{"compound": "NbVF6", "space_group": "I4/mmm", "system": "biaxially strained by +1% in the (110) plane", "method": "PBEsol", "magnetization M [μB per atom]": 0.00}